PBE predicts that a (0 1 0)-oriented surface of orthorhombic ordered W₀.₅Mo₀.₅ (space group Cmmm, no. 65) (11.2 Å film) has a vacuum work function of 4.60 eV. PBE+rVV10L predicts that a (110) surface slab of NaBi (about 12 Å thick ({100} on the underlying cubic axes), with Li for the outermost Na) has a vacuum work function of 4.10 eV. PBE predicts that a (001) surface slab of Mo (about 8 Å thick, with Ta for the outermost Mo) has a vacuum work function of 4.03 eV. PBEsol predicts that the (010) surface of HfTi2NbN4 (space group C2/m) (7.6 Å film) has a vacuum work function of 3.30 eV. PBE predicts that a (10-10)-oriented surface of NiAs-type CrSb (3.5 Å film) has a vacuum work function of 4.75 eV. PBE+D3(BJ) predicts that a 2D form of monoclinic HfNbS₄ (space group P2/m, no. 10) (1 layer) has a vacuum work function of 5.35 eV. LDA predicts that a neutral Te vacancy (V_Te) in a sheet of ordered PtS₀.₅Te₀.₅ (36-atom cell) (remark: doubtful) has a vacuum work function of 4.75 eV. r2SCAN gives a (10-10)-oriented surface of trigonal HfTa₂C₃ (space group P-3m1, no. 164) (5.5 Å film) a vacuum work function of 4.61 eV. PBEsol+D3(BJ) predicts that a (1 0 0)-oriented surface of tetragonal CaBe₂Ge₂ (space group P4/nmm, no. 129) (6.0 Å film) has a vacuum work function of 4.19 eV. rev-vdW-DF2 predicts that a (1 0 0)-oriented surface of beta-SrSi₂ (8.8 Å film) has a vacuum work function of 3.40 eV. PBE predicts that a (1 1 0)-oriented surface of cubic Sc₂PtZn (space group Fm-3m, no. 225) (9.3 Å film) has a vacuum work function of 3.65 eV. r2SCAN predicts that a (1 0 0)-oriented surface of D022 VAl₃ (3.8 Å film) has a vacuum work function of 4.52 eV.